DFT (r2SCAN) predicts that hexagonal MgPdP (magnesium palladium phosphide) (P6̄2m) has a N_4d(EF) of Pd in states/(eV·Pd atom) of 0.64 and a N_3p(EF) of P in states/(eV·P atom) of 0.71. r2SCAN+rVV10 gives C15H12O7 (P-1) a mean atomic volume of 9.4 Å³ per atom. DFT (r2SCAN) predicts that tetragonal DyCr₂Ge₂ (dysprosium chromium germanide) (I4/mmm) has an average interband dielectric loss factor ε″ over the 800–2500 nm band of 20. r2SCAN+U predicts that triclinic NiO₈P₂SrZn (P1̄) has a Zn 3d electron count per atom (filled states) of 9.9, an occupied Zn 3d band centre relative to the VBM of -4.30 eV, a Ni 3d electron count per atom (filled states) of 8.2, an occupied Ni 3d band centre relative to the VBM of -2.37 eV, a P 3p electron count per atom (filled states) of 1.0 and an occupied P 3p band centre relative to the VBM of -5.18 eV. r2SCAN+SOC predicts that KRuAsO6 (P312) has a spin-orbit-induced spin splitting in the valence band of 8 meV and a spin splitting of the conduction band of 150 meV. r2SCAN+rVV10 gives monoclinic Cs₃ErSc₂Te₆ (cesium erbium scandium telluride) (C2/m) an effective mass of electrons along the crystallographic a axis of 0.50 m0, a me* along b of 0.50 m0 and a me* (⊥ ab) of 0.76 m0. r2SCAN+U gives monoclinic Cl₂F₂FeRb₂ (C2/m) a conduction-band density-of-states effective mass of 0.59 m0, an effective density of states in the conduction band at 300 K of 1.1e+19 cm^-3, an E(next same-spin CB) − E(lowest CB) of 0.20 eV, an energy separation to the opposite-spin conduction band minimum of 0.31 eV, a mh* of 29 m0 and a DOS effective mass m*_DOS (holes) of 20 m0. DFT (r2SCAN) predicts that monoclinic LaIrIn intermetallic (C2/m) has a formation energy of -0.76 eV atom⁻¹. r2SCAN+rVV10 predicts that monoclinic As₂BiLa₆Se₃ (C2/m) has an elastic stiffness constant C44 of 71.7 GPa, an elastic stiffness constant C55 of 31.4 GPa, an elastic stiffness constant C66 of 27.3 GPa, an elastic stiffness constant C15 of 20.8 GPa, an elastic stiffness constant C25 of -10.4 GPa and an elastic stiffness constant C35 of -7.7 GPa. r2SCAN+rVV10 predicts that monoclinic AgCl₈H₂Pt (C2/m) has an electron effective mass along the c axis of 1.1 m0, a me* along b of 5.8 m0 and an effective mass of electrons along the crystallographic a axis of 12 m0. DFT (r2SCAN) gives monoclinic S₂TeZn₃ (Cc) an elastic stiffness constant C11 of 117 GPa, an elastic stiffness constant C12 of 45.7 GPa, an elastic stiffness constant C13 of 36.3 GPa, an elastic stiffness constant C22 of 116 GPa, an elastic stiffness constant C23 of 37.3 GPa and an elastic stiffness constant C33 of 124 GPa. DFT (r2SCAN) predicts that tetragonal V₅Fe₃ intermetallic (P4/mmm) has a perceptual lightness L* of 80, an a* coordinate in CIELAB color space of 1, a b* (CIELAB color) of 3 and a C* value in CIELAB color space of 3. DFT (r2SCAN) gives TiNi2Ir (P4/mmm) a mean atomic spin moment of nickel including its induced spin density of 0.31 μB. DFT (r2SCAN) predicts that hexagonal HfTaAlC (hafnium tantalum aluminum carbide) (P6̄m2) has an average interband dielectric loss factor ε″ over the 800–2500 nm band of 28. DFT (r2SCAN) predicts that Ti2AuAl3 (R-3m) has a formation energy of -0.49 eV atom⁻¹. DFT (r2SCAN) gives monoclinic Ca₂InSi (calcium indium silicide) (P2₁/m) a DOS at EF of 0.38 per eV per atom.